DFT results

formula; space group; functional; E_f [eV atom⁻¹]
Cs2VPoSe2; C2/m; r2SCAN+rVV10; -1.1
Pd8Ga2Se; C2/m; DFT-r2SCAN; -0.4
FePd₃Pt₂; P2₁/m; DFT-r2SCAN; -0.2
KAg₃TiS₄; P4̄3m; r2SCAN+rVV10; -0.8
FrBS₂; R3̄c; r2SCAN+rVV10; -1.0
Sr₂Mg₅Ag₅; Pmmm; DFT-r2SCAN; -0.2
Sc₈GaC₄; I4/m; DFT-r2SCAN; -0.6
CmTlPo₂; R3̄m; r2SCAN+rVV10; -0.9